According to DFT (r2SCAN), the (101) surface of orthorhombic yttrium nickel silicide (YNiSi) (space group #62) (Y-terminated, with YNiSi beneath) has a change in distance of the outermost Y atoms from the slab midplane on relaxation of -0.03 Å.
At the hybrid DFT (HSE06) level, hydrogen in an interstitial position neighboring a sodium dopant on a tin site (Hᵢ–Na(Sn)) in alpha-tin(II) oxide (space group #129) (remark: at or just beyond a band edge in HSE06) shows a (0/−2) level relative to the valence band maximum of 0.63 eV and a (0/−2) level's depth below the conduction band minimum of -0.01 eV.
According to hybrid DFT (HSE06), N on O's site next to N on O's site in cubic Sc2O3 (space group Ia-3) (remark: the host may rearrange around N_O–N_O(+4)) has a net magnetic moment of the defect with charge +4 of 0 Bohr magnetons.
At the PBE0 level, an oxygen vacancy defect neighboring a carbon dopant on an oxygen site (Vac(O)–C(O)) in low quartz (silicon(IV) oxide) (remark: C_O–v_O(-1) has rearranged away from the named sites) shows a complex binding energy for C(O)′ + Vac(O)× -> (C(O)-Vac(O))′ (isolated defects minus complex) of 1.72 eV.
According to hybrid DFT (HSE06), monoclinic FO₂SeTl (space group #11) has a calculated electronic band gap of a single layer of 4.22 eV.
According to DFT (r2SCAN), the (201̄) surface of monoclinic calcium platinum silicide (Ca₃PtSi₃) (space group #12) (Ca-terminated, with Ca and CaSi beneath) has a surface energy of 0.62 J/m².
According to DFT (r2SCAN), the (101) surface of LaAsS3 (space group Pna21) (ending in half a plane of As over As and S and, on the other side, ending in half a plane of As over LaS) has a surface energy γ̄ (mean of top and bottom surfaces) of 0.52 J/m² and a half the trace of the mean surface stress tensor (tensile positive) of 0.5 N/m.
At the r2SCAN+rVV10 with HSE06 band edges level, Fe on Cd's site in Ag2CdSiSe4 (space group I-42m) (in the growth that favours it most) shows a midgap formation energy of 0.20 eV.
According to hybrid DFT (HSE06), the (111) surface of orthorhombic B₂C₂Mg (space group #64) (B-terminated, with C, B, C and BC beneath, from the bulk band edges) has an E_vac − E_CBM of 3.19 eV.
According to r2SCAN+U, the (11̄0) surface of triclinic nickel oxide (Ni₉O₁₀) (space group #2) (O-terminated, with Ni, O, Ni and O beneath, from the bulk band edges) has a valence band maximum below the vacuum level of 5.53 eV.
At the r2SCAN+rVV10 with HSE06 band edges level, a nitrogen dopant on a selenium site (N(Se)) in monoclinic As₂SSe₂ (space group #12) (most favourable growth environment for this defect, position 4i, (x, y, z) = (0.27, 0, 0.33)) (remark: further charges may be stable) shows a midgap formation energy of 2.23 eV.
According to r2SCAN with HSE06 band edges, Al on Ge's site in CaZrGeO5 (space group P-1) has a (0/−1) level relative to the valence band maximum of 1.33 eV and a (0/−1) level's depth below the conduction band minimum of 4.34 eV.
At the r2SCAN with HSE06 band edges level, an antimony dopant on a tin site (Sb(Sn)) in triclinic O₈P₂SnSrZn (space group #2) (in the growth regime where the defect forms most readily) (remark: further charges may be stable) shows a defect formation energy ΔHD,q (q = +1, EF = EV) of -0.91 eV, a defect formation energy ΔHD,q (q = 0, EF = EV) of 2.05 eV and a defect formation energy ΔHD,q (q = -1, EF = EV) of 4.75 eV.
At the DFT (r2SCAN) level, the (0001) surface of hexagonal thulium cobalt boride (TmCo₃B₂) (space group #191) (terminated by a half-occupied layer of Co, with TmB₂ beneath) shows a surface energy of 2.75 J/m².
At the r2SCAN+rVV10 level, the (112̄0) surface of hexagonal caesium magnesium bromide (space group #194) (Br-terminated, with CsMgBr beneath) shows a change in distance of the outermost Br atoms from the slab midplane on relaxation of -0.04 Å.
At the hybrid DFT (HSE06) level, an yttrium dopant on a hafnium site neighboring an yttrium dopant on a hafnium site (Y(Hf)–Y(Hf)) in monoclinic hafnium(IV) oxide (remark: the host may rearrange around Y_Hf–Y_Hf(+1); the host may rearrange around Y_Hf(+1)) shows a complex binding energy for Fermi level at the host's own trapped hole's level (isolated defects minus complex) of 0.29 eV.
According to r2SCAN with HSE06 band edges, a fluorine dopant on an oxygen site (F(O)) in monoclinic Al₄GeO₈ (space group #12) (most favourable growth environment for this defect, position 4i, (x, y, z) = (0.17, 0, 0.22)) has a defect formation energy ΔHD,q (q = +1, EF = EV) of -2.29 eV, a defect formation energy ΔHD,q (q = 0, EF = EV) of 2.84 eV and a defect formation energy ΔHD,q (q = -1, EF = EV) of 7.69 eV.
At the hybrid DFT (HSE06) level, a nitrogen dopant on an oxygen site (N(O)) in monoclinic mercury cadmium oxide (HgCdO₂) (space group #12) (remark: The perfect crystal gains by a distortion that a defect or a carrier set off in another calculation, so it is probably unstable at 0 K, and these numbers are for the undistorted form) shows a PL band width W(300 K) for hole capture by the -1 state of 0.41 eV.
According to DFT (r2SCAN), the (100) surface of orthorhombic O₅Sb₂Sr₂ (space group #62) (O-terminated, with 2 Sb beneath, from the bulk band edges) has an E_vac − E_CBM of 2.68 eV.
According to DFT (r2SCAN), the (010) surface of MgH2Se2O8 (space group P21/c) (ending in half a plane of O over Se, O, half a plane of O, O, H, Mg, H, O, 2 O, O, Se, Se, O, 2 O and O) has a position of filled surface states above the valence band edge of 0.94 eV and a scalar surface stress ½ Tr f (positive if tensile) of -0.1 N/m.
At the r2SCAN+U level, the (021) surface of monoclinic manganese niobium oxide (Mn₂Nb₂O₇) (space group #12) (O-terminated, with O beneath) shows a change in distance of the outermost O atoms from the slab midplane on relaxation of -0.12 Å.
At the hybrid DFT (HSE06) level, a hafnium dopant on a tantalum site (Hf(Ta)) in rhombohedral lithium hexafluorotantalate (space group #148) (remark: further charges may be stable) shows a (0/−1) level relative to the valence band maximum of 1.94 eV and a (0/−1) level's depth below the conduction band minimum of 6.68 eV.
At the hybrid DFT (HSE06) level, the (001) surface of LaAlO3 (space group Imma) (ending in half a plane of O over O, from the bulk band edges) shows a valence band maximum below the vacuum level of 7.53 eV.
At the DFT (r2SCAN) level, a randomly mixed alloy of BiVₓAs₁₋ₓO₄ (x = 0.5) (space group #88) shows a mean nearest-neighbour V–O distance of 1.72 Å and a mean nearest-neighbour As–O distance of 1.70 Å.